Within r2SCAN-D4/SMD//B3LYP-D4, Zr–O bond cleavage in ZrF3-OZr(OH)3 (a cluster model of ZrO2) by HF in aqueous solution (3 additional explicit H₂O, etchant at 1 mol L⁻¹, path starting with binding of the new group at the metal center) (remark: this method missed its lab check; includes the metal's uptake of water; the metal may hold too few waters; forms with a further bridge, which can be much lower, were left out) is found to have a ΔG of the reactant complex vs. separated reactants (25 °C) of -89.1 kJ mol⁻¹, a G_rel of the Zr–F bond-forming, H-transfer transition state TS1 (25 °C, zero at separated reactants) of -56.6 kJ mol⁻¹, a Gibbs free energy change from the separated reactants to the bond-intact intermediate bearing a new non-water ligand on the metal center at 25 °C of -138.0 kJ mol⁻¹, a Gibbs free energy of TS2 (Zr–O bond cleavage) relative to the separated reactants at 25 °C of -86.6 kJ mol⁻¹ and a relative free energy of the product complex (PC) at 25 °C, with the sum of the isolated reactants set to zero of -95.6 kJ mol⁻¹.

the aqueous cleavage of the Si-F bond of Si(OSiH3)3-F (a cluster model of fluorinated SiO2) by HO2⁻ (keeping its O-O bond) (3 further explicit waters, etchant at 1 mol/L, associative path) was studied in r2SCAN-D4/SMD//B3LYP-D4 (remark: this method missed its lab check), where its ΔG of the reactant complex vs. separated reactants (25 °C) equals 20.6 kJ mol⁻¹, its Gibbs free energy of the intermediate (adduct) relative to the separated reactants at 25 °C equals -16.8 kJ mol⁻¹, its Gibbs free energy of TS2 (Si–F bond cleavage) relative to the separated reactants at 25 °C equals 14.0 kJ mol⁻¹ and its relative free energy of the product complex (PC) at 25 °C, with the sum of the isolated reactants set to zero equals -5.5 kJ mol⁻¹.

the silicon nitride wet-etch step in which aqueous HF with HCl breaks the Si-N bond of the model cluster SiF3-NHSiH3 (3 additional explicit water molecules, 1 M preassociated etchant, associative pathway) was studied in PBE0-D3(BJ)/SMD//B3LYP-D4 (remark: this method missed its lab check), where its ΔG of the reactant complex vs. separated reactants (25 °C) equals 20.3 kJ mol⁻¹, its Gibbs free energy change at 25 °C from the separated reactants to transition state 1 (Si-F bond-forming step) equals 39.5 kJ mol⁻¹, its Gibbs free energy of the first intermediate (adduct) relative to the separated reactants at 25 °C equals 23.2 kJ mol⁻¹, its Gibbs free energy of the second intermediate (adduct) relative to the separated reactants at 25 °C equals -20.7 kJ mol⁻¹, its G_rel of TS3 (Si–O formation + H transfer, 25 °C, zero at isolated reactants) equals -11.1 kJ mol⁻¹ and its Int3 adduct free energy vs. free reactants (25 °C) equals -36.4 kJ mol⁻¹.

Within PBE0-D3(BJ)/SMD//B3LYP-D4, Si(OSiH3)(OH)2-Cl + OH⁻ (aqueous Si–Cl cleavage, cluster model of residual Cl in SiO2) (explicit solvation by 3 extra waters, 1 molar etchant, direct channel, not via an adduct) (remark: this method missed its lab check) is found to have a ΔG of the reactant complex vs. separated reactants (25 °C) of -31.1 kJ mol⁻¹, a relative free energy of the TS (Si-O formation and Si-Cl cleavage, separated reactants = 0, 25 °C) of 22.0 kJ mol⁻¹ and a relative free energy of the product complex (PC) at 25 °C, with the sum of the isolated reactants set to zero of -116.2 kJ mol⁻¹.

water-induced Si-C bond scission in the Si(CH2SiH3)2F-CH2SiH3 cluster model of SiC or SiCO in aqueous solution (associative pathway in pure water, 3 extra explicit H2O) was studied in r2SCAN-D4/SMD//B3LYP-D4 (remark: this method missed its lab check), where its ΔG of the reactant complex vs. separated reactants (25 °C) equals 21.3 kJ mol⁻¹, its Gibbs free energy change at 25 °C from the separated reactants to transition state 1 (Si-O bond-forming step) equals 114.2 kJ mol⁻¹, its Gibbs free energy of the first intermediate (adduct) relative to the separated reactants at 25 °C equals 103.4 kJ mol⁻¹, its Gibbs free energy of the second intermediate (adduct) relative to the separated reactants at 25 °C equals 103.0 kJ mol⁻¹, its Gibbs energy of the third transition state relative to the separated reactants (Si-C breaks and 2 H transfers, 25 °C) equals 169.5 kJ/mol and its relative free energy of the product complex (PC) at 25 °C, with the sum of the isolated reactants set to zero equals -73.0 kJ mol⁻¹.

Within ωB97M-V/SMD//B3LYP-D4, the aqueous oxidation of the Si-Si bond of Si(SiH3)2(OH)-SiH3 (a cluster model of silicon) by H2O2 with HF (3 further explicit waters, etchant at 1 mol/L, its parts already together, one-step oxidation) (remark: this method missed its lab check) is found to have a ΔG of the reactant complex vs. separated reactants (25 °C) of 22.1 kJ mol⁻¹, a Gibbs energy of the transition state relative to the separated reactants (2 Si-O bonds form, Si-Si breaks, O-O breaks and 3 H transfers, 25 °C) of 103.5 kJ/mol and a relative free energy of the product complex (PC) at 25 °C, with the sum of the isolated reactants set to zero of -503.9 kJ mol⁻¹.

Within ωB97M-V/C-PCM//B3LYP-D4, OH⁻-mediated cleavage of the Si-O bond of Si(CH3)3-OSi(CH3)3 in water (microsolvated by 3 extra waters, 1 mol/L etchant, associative route) (remark: this method missed its lab check) is found to have a ΔG of the reactant complex vs. separated reactants (25 °C) of 38.1 kJ mol⁻¹, a Gibbs free energy change at 25 °C from the separated reactants to transition state 1 (Si-O bond-forming step) of 87.4 kJ mol⁻¹, a Gibbs free energy of the intermediate (adduct) relative to the separated reactants at 25 °C of 79.8 kJ mol⁻¹, a Gibbs free energy of TS2 (Si–O bond cleavage) relative to the separated reactants at 25 °C of 91.2 kJ mol⁻¹ and a relative free energy of the product complex (PC) at 25 °C, with the sum of the isolated reactants set to zero of 22.7 kJ mol⁻¹.

water-induced Ge–H bond scission in the GeH(GeH3)2–H cluster model of Ge in aqueous media (3 additional explicit water molecules, pure water, direct pathway without an adduct) was studied in r2SCAN-D4/SMD//B3LYP-D4 (remark: this method missed its lab check), where its ΔG of the reactant complex vs. separated reactants (25 °C) equals 21.0 kJ mol⁻¹, its Gibbs free energy of activation for Ge–O bond formation, Ge–H bond cleavage and 4 H transfers at 25 °C relative to the separated reactants equals 167.4 kJ mol⁻¹ and its relative free energy of the product complex (PC) at 25 °C, with the sum of the isolated reactants set to zero equals 17.5 kJ mol⁻¹.

the aqueous reaction Si(NH2)F2-NH2 + HF2⁻ (Si–N scission, SiN_x cluster model) (microsolvated by 3 extra waters, 1 mol/L etchant, associative route) was studied in PBE0-D3(BJ)/SMD//B3LYP-D4 (remark: this method missed its lab check), where its ΔG of the reactant complex vs. separated reactants (25 °C) equals 27.0 kJ mol⁻¹, its Gibbs free energy change at 25 °C from the separated reactants to transition state 1 (Si-F bond-forming step) equals 39.1 kJ mol⁻¹, its Gibbs free energy of the first intermediate (adduct) relative to the separated reactants at 25 °C equals -1.7 kJ mol⁻¹, its Gibbs free energy of TS2 (2 H transfers) relative to the separated reactants at 25 °C equals 0.9 kJ mol⁻¹, its Gibbs free energy of the second intermediate (adduct) relative to the separated reactants at 25 °C equals -33.0 kJ mol⁻¹ and its ΔG‡ for Si-F bond formation via TS3 measured from the separated reactants at 25 °C equals 3.7 kJ mol⁻¹.

the aqueous reaction of H3PO4 with Si(NH2)2F–NHSiH3 (a molecular model of silicon nitride) to cleave the Si–N linkage (1 further explicit water, etchant at 1 mol/L, associative path) was studied in r2SCAN-D4/SMD//B3LYP-D4 (remark: this method missed its lab check), where its ΔG of the reactant complex vs. separated reactants (25 °C) equals -2.9 kJ mol⁻¹, its Gibbs free energy change at 25 °C from the separated reactants to transition state 1 (Si-O bond-forming step) equals 2.1 kJ mol⁻¹, its Gibbs free energy of the first intermediate (adduct) relative to the separated reactants at 25 °C equals -48.1 kJ mol⁻¹, its Gibbs free energy of TS2 (2 H transfers) relative to the separated reactants at 25 °C equals -40.7 kJ mol⁻¹, its Gibbs free energy of the second intermediate (adduct) relative to the separated reactants at 25 °C equals -76.8 kJ mol⁻¹ and its ΔG‡ for Si-O bond formation via TS3 measured from the separated reactants at 25 °C equals -45.8 kJ mol⁻¹.

Within ωB97M-V/SMD//B3LYP-D4, water-induced Si-C bond scission in the Si(OH)2F-CH2SiH3 cluster model of SiC or SiCO in aqueous solution (associative pathway in pure water, 3 extra explicit H2O) (remark: this method missed its lab check) is found to have a ΔG of the reactant complex vs. separated reactants (25 °C) of 10.5 kJ mol⁻¹, a Gibbs free energy of the intermediate (adduct) relative to the separated reactants at 25 °C of 83.1 kJ mol⁻¹, a ΔG‡ of TS2 for Si–C cleavage with 3 H transfers at 25 °C, measured from the separated reactants of 171.8 kJ mol⁻¹ and a relative free energy of the product complex (PC) at 25 °C, with the sum of the isolated reactants set to zero of -65.0 kJ mol⁻¹.

the aqueous cleavage of the Si-N bond of Si(NH2)(OH)2-NH2 (a cluster model of silicon nitride) by acid hydrolysis with H3O⁺ (3 further explicit waters, etchant at 1 mol/L, associative path) was studied in ωB97M-V/C-PCM//B3LYP-D4 (remark: this method missed its lab check), where its ΔG of the reactant complex vs. separated reactants (25 °C) equals -26.8 kJ mol⁻¹, its Gibbs free energy change at 25 °C from the separated reactants to transition state 1 (Si-O bond-forming step) equals -6.7 kJ mol⁻¹, its Gibbs free energy of the first intermediate (adduct) relative to the separated reactants at 25 °C equals -23.0 kJ mol⁻¹, its Gibbs free energy of the second intermediate (adduct) relative to the separated reactants at 25 °C equals -2.5 kJ mol⁻¹, its Int3 adduct free energy vs. free reactants (25 °C) equals -79.6 kJ mol⁻¹ and its ΔG(isolated reactants → Si–N cleavage TS4) at 25 °C equals -52.0 kJ mol⁻¹.

Within r2SCAN-D4/SMD//B3LYP-D4, the breaking of the silicon-silicon bond in Si(SiH3)F2-SiH3 (a molecular model of silicon) by HF under aqueous conditions (microsolvated by 3 extra waters, 1 mol/L etchant, associative route) (remark: this method missed its lab check) is found to have a ΔG of the reactant complex vs. separated reactants (25 °C) of 24.3 kJ mol⁻¹, a G_rel of the Si–F bond-forming, H-transfer transition state TS1 (25 °C, zero at separated reactants) of 21.7 kJ mol⁻¹, a Gibbs free energy of the intermediate (adduct) relative to the separated reactants at 25 °C of 15.8 kJ mol⁻¹, a Gibbs energy at 25 °C of the second activated complex (Si–Si bond scission and 2 hydrogen transfers) taking the separated reactants as zero of 65.5 kJ mol⁻¹ and a relative free energy of the product complex (PC) at 25 °C, with the sum of the isolated reactants set to zero of -94.5 kJ mol⁻¹.

the aqueous-phase hydrolysis of the Si-O linkage by water in the Si(OH)3-OSiH3 cluster representing SiO2 (1 further explicit water, in pure water, associative path) was studied in ωB97M-V/SMD//B3LYP-D4 (remark: this method missed its lab check), where its ΔG of the reactant complex vs. separated reactants (25 °C) equals 14.4 kJ mol⁻¹, its Gibbs free energy change at 25 °C from the separated reactants to transition state 1 (Si-O bond-forming step) equals 98.6 kJ mol⁻¹, its Gibbs free energy of the intermediate (adduct) relative to the separated reactants at 25 °C equals 90.8 kJ mol⁻¹, its Gibbs energy change from the separated reactants to transition state 2 (Si–O bond scission accompanied by 2 hydrogen transfers) at 25 °C equals 112.5 kJ mol⁻¹ and its relative free energy of the product complex (PC) at 25 °C, with the sum of the isolated reactants set to zero equals 30.4 kJ mol⁻¹.

Within r2SCAN-D4/SMD//B3LYP-D4, In–P bond cleavage in In(OH)2(H2O)-PH2 (a cluster model of InP) by HF in aqueous solution (no further explicit waters, etchant at 1 mol/L, a path on which the metal first binds the new group) (remark: this method missed its lab check; includes the metal's uptake of water; the metal may hold too few waters) is found to have a ΔG of the reactant complex vs. separated reactants (25 °C) of -38.0 kJ mol⁻¹, a Gibbs energy of the first transition state relative to the separated reactants (2 H transfers, 25 °C) of 41.4 kJ/mol, a Gibbs energy of the first intermediate relative to the separated reactants (with the bond whole and no new group other than water on the metal, 25 °C) of 11.6 kJ/mol, a free energy of the In–F bond-forming/H-transfer transition state TS2 at 25 °C relative to the reactants at infinite separation of 33.1 kJ mol⁻¹, a G(INT2) − G(separated reactants) at 25 °C (bond intact, new non-aqua ligand on the metal) of -14.4 kJ mol⁻¹ and a Gibbs free energy change from the isolated reactants to transition state 3 (indium–phosphorus bond scission) at 25 °C of 8.3 kJ mol⁻¹.

the aqueous reaction of H3PO4 with Si(NH2)3–NHSiF3 (a molecular model of silicon nitride) to cleave the Si–N linkage (microsolvated by 3 extra waters, 1 mol/L etchant, associative route) was studied in PBE0-D3(BJ)/SMD//B3LYP-D4 (remark: this method missed its lab check), where its ΔG of the reactant complex vs. separated reactants (25 °C) equals -16.1 kJ mol⁻¹, its Gibbs free energy change at 25 °C from the separated reactants to transition state 1 (Si-O bond-forming step) equals 20.7 kJ mol⁻¹, its Gibbs free energy of the first intermediate (adduct) relative to the separated reactants at 25 °C equals 18.7 kJ mol⁻¹, its Gibbs free energy of TS2 (3 H transfers) relative to the separated reactants at 25 °C equals 14.1 kJ mol⁻¹, its Gibbs free energy of the second intermediate (adduct) relative to the separated reactants at 25 °C equals -47.1 kJ mol⁻¹ and its Gibbs free energy of TS3 (H transfer) relative to the separated reactants at 25 °C equals 8.9 kJ mol⁻¹.

the Si-O bond-breaking step in the wet etch of Si(CH3)3-OSiH3 (cluster model of an organosilicate low-k dielectric) by aqueous OH⁻ with N(CH3)4⁺ (3 additional explicit water molecules, 1 M preassociated etchant, associative pathway) was studied in ωB97M-V/SMD//B3LYP-D4 (remark: this method missed its lab check), where its ΔG of the reactant complex vs. separated reactants (25 °C) equals 24.2 kJ mol⁻¹, its Gibbs free energy change at 25 °C from the separated reactants to transition state 1 (Si-O bond-forming step) equals 68.4 kJ mol⁻¹, its Gibbs free energy of the intermediate (adduct) relative to the separated reactants at 25 °C equals 50.2 kJ mol⁻¹, its Gibbs free energy of TS2 (Si–O bond cleavage) relative to the separated reactants at 25 °C equals 57.8 kJ mol⁻¹ and its relative free energy of the product complex (PC) at 25 °C, with the sum of the isolated reactants set to zero equals -6.3 kJ mol⁻¹.

Within LC-ωPBE-D3(BJ)/SMD//B3LYP-D4, the aqueous cleavage of the Si-N bond of Si(NHSiH3)3-NH2 (a cluster model of silicon nitride) by water (helped by H2SO4) (3 further explicit waters, etchant at 1 mol/L, its parts already together, associative path) (remark: this method missed its lab check) is found to have a ΔG of the reactant complex vs. separated reactants (25 °C) of -27.3 kJ mol⁻¹, a Gibbs free energy change at 25 °C from the separated reactants to transition state 1 (Si-O bond-forming step) of 10.5 kJ mol⁻¹, a Gibbs free energy of the first intermediate (adduct) relative to the separated reactants at 25 °C of -5.6 kJ mol⁻¹, a free energy of the hydrogen-transfer transition state TS2 with respect to the isolated reactants at 25 °C of 2.4 kJ mol⁻¹, a Gibbs free energy of the second intermediate (adduct) relative to the separated reactants at 25 °C of -9.6 kJ mol⁻¹ and an Int3 adduct free energy vs. free reactants (25 °C) of -46.9 kJ mol⁻¹.

Within PBE0-D3(BJ)/SMD//B3LYP-D4, the wet-etch step in which aqueous HF2⁻ breaks the Si-Ge bond of the SiGe cluster model Si(OH)3-GeH3 (microsolvated by 3 extra waters, 1 mol/L etchant, associative route) (remark: this method missed its lab check) is found to have a ΔG of the reactant complex vs. separated reactants (25 °C) of 8.3 kJ mol⁻¹, a G_rel of the Si–F bond-forming, H-transfer transition state TS1 (25 °C, zero at separated reactants) of 47.5 kJ mol⁻¹, a Gibbs free energy of the first intermediate (adduct) relative to the separated reactants at 25 °C of 34.3 kJ mol⁻¹, a Gibbs free energy of TS2 (Si–Ge bond cleavage with H transfer) relative to the separated reactants at 25 °C of 44.3 kJ mol⁻¹, a Gibbs free energy change at 25 °C from the separated reactants to the second intermediate, with the bond broken and a new group bonded to the central atom of 17.7 kJ mol⁻¹ and a relative free energy of the product complex (PC) at 25 °C, with the sum of the isolated reactants set to zero of -84.0 kJ mol⁻¹.

the aqueous cleavage of the Si-N bond of Si(OH)2-NH in the ring Si(OH)2NH(SiH2NH)3 (a cluster model of silicon nitride) by water (associative pathway in pure water, 3 extra explicit H2O) was studied in ωB97M-V/C-PCM//B3LYP-D4 (remark: this method missed its lab check), where its ΔG of the reactant complex vs. separated reactants (25 °C) equals 13.9 kJ mol⁻¹, its Gibbs free energy change at 25 °C from the separated reactants to transition state 1 (Si-O bond-forming step) equals 64.2 kJ mol⁻¹, its Gibbs free energy of the first intermediate (adduct) relative to the separated reactants at 25 °C equals 60.6 kJ mol⁻¹, its Gibbs free energy of TS2 (3 H transfers) relative to the separated reactants at 25 °C equals 89.8 kJ mol⁻¹, its Gibbs free energy of the second intermediate (adduct) relative to the separated reactants at 25 °C equals 46.8 kJ mol⁻¹ and its Gibbs free energy change from the isolated reactants to transition state 3 (silicon–nitrogen bond scission) at 25 °C equals 47.9 kJ mol⁻¹.

the oxidation of the Ge–H bond in GeF3-H by HO2⁻ in water (reactants plus 3 explicit H2O, etchant conc. 1 M, multistep oxidative route) was studied in ωB97M-V/C-PCM//B3LYP-D4 (remark: this method missed its lab check), where its ΔG of the reactant complex vs. separated reactants (25 °C) equals 41.1 kJ mol⁻¹, its Gibbs free energy of the first intermediate (adduct) relative to the separated reactants at 25 °C equals -16.8 kJ mol⁻¹, its Gibbs free energy of TS2 (4 H transfers) relative to the separated reactants at 25 °C equals -0.6 kJ mol⁻¹, its Gibbs free energy of the second intermediate (adduct) relative to the separated reactants at 25 °C equals -81.7 kJ mol⁻¹, its ΔG‡ for Ge-O bond formation via TS3 measured from the separated reactants at 25 °C equals -72.2 kJ mol⁻¹ and its Int3 adduct free energy vs. free reactants (25 °C) equals -76.4 kJ mol⁻¹.

Within r2SCAN-D4/SMD//B3LYP-D4, the scission by aqueous HF2⁻ of the Ge–N bond in a Ge(OH)3-NH2 cluster modeling the oxidized surface of germanium nitride (microsolvated by 3 extra waters, 1 mol/L etchant, associative route) (remark: this method missed its lab check) is found to have a ΔG of the reactant complex vs. separated reactants (25 °C) of -2.1 kJ mol⁻¹, a Gibbs free energy change at 25 °C from the separated reactants to transition state 1 (Ge-F bond-forming step) of 9.6 kJ mol⁻¹, a Gibbs free energy of the first intermediate (adduct) relative to the separated reactants at 25 °C of -39.0 kJ mol⁻¹, a ΔG of TS2 vs. separated reactants (Ge–F formation, 25 °C) of -10.2 kJ mol⁻¹, a Gibbs free energy of the second intermediate (adduct) relative to the separated reactants at 25 °C of -42.4 kJ mol⁻¹ and a Gibbs free energy change from the isolated reactants to transition state 3 (germanium–nitrogen bond scission) at 25 °C of -11.9 kJ mol⁻¹.

the aqueous cleavage of the Si-O bond of SiF3-OH by OH⁻ (microsolvated by 3 extra waters, 1 mol/L etchant, associative route) was studied in r2SCAN-D4/SMD//B3LYP-D4 (remark: this method missed its lab check), where its ΔG of the reactant complex vs. separated reactants (25 °C) equals -47.6 kJ mol⁻¹, its free energy of activation from the separated reactants to the first transition state at 25 °C (Si–O bond formation with 2 hydrogen transfers) equals -10.7 kJ mol⁻¹, its Gibbs free energy of the first intermediate (adduct) relative to the separated reactants at 25 °C equals -72.8 kJ mol⁻¹, its ΔG of TS2 vs. separated reactants (Si–O formation, 25 °C) equals -34.9 kJ mol⁻¹, its Gibbs free energy of the second intermediate (adduct) relative to the separated reactants at 25 °C equals -38.6 kJ mol⁻¹ and its TS3 Gibbs energy vs. free reactants (2 H transfers, 25 °C) equals -17.7 kJ mol⁻¹.

Within PBE0-D3(BJ)/SMD//B3LYP-D4, the aqueous cleavage of the P-O bond of PO(OH)2-OSi(OH)3 (a cluster model of phosphosilicate glass) by HF with H3O⁺ (3 additional explicit water molecules, 1 M preassociated etchant, associative pathway) (remark: this method missed its lab check) is found to have a ΔG of the reactant complex vs. separated reactants (25 °C) of -1.3 kJ mol⁻¹, a G_rel of the P–F bond-forming, H-transfer transition state TS1 (25 °C, zero at separated reactants) of 80.5 kJ mol⁻¹, a Gibbs free energy of the first intermediate (adduct) relative to the separated reactants at 25 °C of 53.0 kJ mol⁻¹, a free energy of the hydrogen-transfer transition state TS2 with respect to the isolated reactants at 25 °C of 80.3 kJ mol⁻¹, a Gibbs free energy of the second intermediate (adduct) relative to the separated reactants at 25 °C of 80.8 kJ mol⁻¹ and a ΔG(TS3, P–O cleavage + H transfer) vs. separated reactants at 25 °C of 94.4 kJ mol⁻¹.

Within DLPNO-CCSD(T)/CBS//B3LYP-D4 plus ωB97M-V/SMD solvation, the reaction of SiH(NH2)2-NHSiH3 (H-rich nitride or polysilazane model cluster) with HF2⁻ in water to break the Si–N bond (microsolvated by 3 extra waters, 1 mol/L etchant, associative route) (remark: this method missed its lab check) is found to have a ΔG of the reactant complex vs. separated reactants (25 °C) of 29.2 kJ mol⁻¹, a Gibbs free energy change at 25 °C from the separated reactants to transition state 1 (Si-F bond-forming step) of 40.7 kJ mol⁻¹, a Gibbs free energy of the first intermediate (adduct) relative to the separated reactants at 25 °C of -37.0 kJ mol⁻¹, a ΔG of TS2 vs. separated reactants (Si–F formation, 25 °C) of 33.2 kJ mol⁻¹, a Gibbs free energy of the second intermediate (adduct) relative to the separated reactants at 25 °C of 6.1 kJ mol⁻¹ and a Gibbs free energy of TS3 (H transfer) relative to the separated reactants at 25 °C of 27.0 kJ mol⁻¹.

In–N bond cleavage in In(OH)2(H2O)-NH2 (a cluster model of InN) by HF in aqueous solution (3 additional explicit H₂O, etchant at 1 mol L⁻¹, path starting with binding of the new group at the metal center) was studied in r2SCAN-D4/SMD//B3LYP-D4 (remark: this method missed its lab check; includes the metal's uptake of water; the metal may hold too few waters), where its ΔG of the reactant complex vs. separated reactants (25 °C) equals -39.8 kJ mol⁻¹, its Gibbs free energy change at 25 °C from the separated reactants to transition state 1 (In-F bond-forming step) equals -16.5 kJ mol⁻¹, its Gibbs free energy change from the separated reactants to the bond-intact intermediate bearing a new non-water ligand on the metal center at 25 °C equals -49.5 kJ mol⁻¹, its Gibbs free energy of TS2 (In–N bond cleavage) relative to the separated reactants at 25 °C equals 2.4 kJ mol⁻¹ and its relative free energy of the product complex (PC) at 25 °C, with the sum of the isolated reactants set to zero equals -16.4 kJ mol⁻¹.

Within r2SCAN-D4/SMD//B3LYP-D4, the aqueous cleavage of the Si-H bond of Si(SiH3)2F-H (a cluster model of silicon) by OH⁻ (3 further explicit waters, etchant at 1 mol/L, associative path) (remark: this method missed its lab check) is found to have a ΔG of the reactant complex vs. separated reactants (25 °C) of 33.2 kJ mol⁻¹, a Gibbs free energy of the intermediate (adduct) relative to the separated reactants at 25 °C of -14.8 kJ mol⁻¹, a relative Gibbs free energy of transition state 2 at 25 °C (Si–H bond cleavage plus 2 H transfers, separated reactants = 0) of 13.9 kJ mol⁻¹ and a relative free energy of the product complex (PC) at 25 °C, with the sum of the isolated reactants set to zero of -98.1 kJ mol⁻¹.

Within LC-ωPBE-D3(BJ)/SMD//B3LYP-D4, the Si-O bond-breaking step in the wet etch of Si(CH3)(OH)2-OSiH3 (cluster model of an organosilicate low-k dielectric) by aqueous HF2⁻ with NH4⁺ (3 additional explicit water molecules, 1 M preassociated etchant, associative pathway) (remark: this method missed its lab check) is found to have a ΔG of the reactant complex vs. separated reactants (25 °C) of 19.4 kJ mol⁻¹, a Gibbs free energy change at 25 °C from the separated reactants to transition state 1 (Si-F bond-forming step) of 75.5 kJ mol⁻¹, a Gibbs free energy of the intermediate (adduct) relative to the separated reactants at 25 °C of 53.5 kJ mol⁻¹, a Gibbs free energy of TS2 (Si–O bond cleavage with H transfer) relative to the separated reactants at 25 °C of 63.6 kJ mol⁻¹ and a relative free energy of the product complex (PC) at 25 °C, with the sum of the isolated reactants set to zero of 9.9 kJ mol⁻¹.

the aqueous-phase hydrolysis of the Ge-O linkage by water in the GeCl(OH)2-OGeH3 cluster representing GeO2 (associative pathway in pure water, 3 extra explicit H2O) was studied in PBE0-D3(BJ)/SMD//B3LYP-D4 (remark: this method missed its lab check), where its ΔG of the reactant complex vs. separated reactants (25 °C) equals 8.9 kJ mol⁻¹, its Gibbs free energy change at 25 °C from the separated reactants to transition state 1 (Ge-O bond-forming step) equals 26.6 kJ mol⁻¹, its Gibbs free energy of the first intermediate (adduct) relative to the separated reactants at 25 °C equals 12.9 kJ mol⁻¹, its Gibbs free energy of the second intermediate (adduct) relative to the separated reactants at 25 °C equals 20.4 kJ mol⁻¹, its Int3 adduct free energy vs. free reactants (25 °C) equals 12.0 kJ mol⁻¹ and its ΔG(isolated reactants → Ge–O cleavage TS4) at 25 °C equals 30.5 kJ mol⁻¹.

the aqueous cleavage of the Sn-O bond of Sn(OH)2F-OSn(OH)3 (a cluster model of SnO2) by F⁻ (3 further explicit waters, etchant at 1 mol/L, a path on which the metal first binds the new group) was studied in LC-ωPBE-D3(BJ)/SMD//B3LYP-D4 (remark: this method missed its lab check; includes the metal's uptake of water; the metal may hold too few waters; forms with a further bridge, which can be much lower, were left out), where its ΔG of the reactant complex vs. separated reactants (25 °C) equals -88.7 kJ mol⁻¹, its Gibbs free energy change at 25 °C from the separated reactants to transition state 1 (Sn-F bond-forming step) equals -74.6 kJ mol⁻¹, its Gibbs free energy change from the separated reactants to the bond-intact intermediate bearing a new non-water ligand on the metal center at 25 °C equals -135.7 kJ mol⁻¹, its Gibbs free energy of TS2 (Sn–O bond cleavage) relative to the separated reactants at 25 °C equals -81.0 kJ mol⁻¹ and its relative free energy of the product complex (PC) at 25 °C, with the sum of the isolated reactants set to zero equals -95.6 kJ mol⁻¹.

Within ωB97M-V/C-PCM//B3LYP-D4, the aqueous cleavage of the Si-O bond of Si(OH)F2-OSiH3 (a cluster model of SiO2) by water (helped by H3PO4) (3 further explicit waters, etchant at 1 mol/L, associative path) (remark: this method missed its lab check) is found to have a ΔG of the reactant complex vs. separated reactants (25 °C) of 12.9 kJ mol⁻¹, a Gibbs free energy change at 25 °C from the separated reactants to transition state 1 (Si-O bond-forming step) of 41.2 kJ mol⁻¹, a Gibbs free energy of the first intermediate (adduct) relative to the separated reactants at 25 °C of 46.2 kJ mol⁻¹, a free energy of the hydrogen-transfer transition state TS2 with respect to the isolated reactants at 25 °C of 46.2 kJ mol⁻¹, a Gibbs free energy of the second intermediate (adduct) relative to the separated reactants at 25 °C of 46.7 kJ mol⁻¹ and an Int3 adduct free energy vs. free reactants (25 °C) of 40.1 kJ mol⁻¹.

Within ωB97M-V/SMD//B3LYP-D4, the aqueous cleavage of the Si-O bond of SiF2-O in the ring SiF2O(SiH2O)2 (a cluster model of strained SiO2) by F⁻ (microsolvated by 3 extra waters, 1 mol/L etchant, associative route) (remark: this method missed its lab check) is found to have a ΔG of the reactant complex vs. separated reactants (25 °C) of 10.9 kJ mol⁻¹, a Gibbs free energy of the first intermediate (adduct) relative to the separated reactants at 25 °C of -6.0 kJ mol⁻¹, a ΔG of TS2 vs. separated reactants (Si–O formation, 25 °C) of 5.9 kJ mol⁻¹, a Gibbs free energy of the second intermediate (adduct) relative to the separated reactants at 25 °C of -9.7 kJ mol⁻¹, a Gibbs free energy of the third transition state (Si–O cleavage with 3 H transfers) relative to the separated reactants at 25 °C of 29.1 kJ mol⁻¹ and a relative free energy of the product complex (PC) at 25 °C, with the sum of the isolated reactants set to zero of -27.4 kJ mol⁻¹.